Simulation summary

crystal, space group, system, method, DOS within ~0.4 eV of EF [states/eV per atom]
Ti2TaGe2, P4/mbm, "neutral Ta vacancy, 30-atom cell", r²SCAN, 0.555